[full matrix elements in PBEsol, on HSE06's bands] tetragonal MgGa₂SnN₄ (I4̄2m, no. 121): hole mobility μh (full matrix elements) = 57 cm² V⁻¹ s⁻¹